At the DFT (r2SCAN) level, CoTa$_8$Si$_3$ [P4/mcc, no. 124] (partner: Cu(111)) shows a W$_{adh}$ with Cu(111) (DFT, r²SCAN) of 4.04 J/m^2 and a W$_{ad}$/W$_{coh}$ with Cu(111) (r2SCAN) of 1.29.